[GGA-PBEsol] monoclinic Cd2Zn2Se3Te (#8), -4.5% biaxial strain in the (001) plane (remark: doubtful: the gap is so narrow that the bands may be crossed or inverted): calculated band gap = 0.12 eV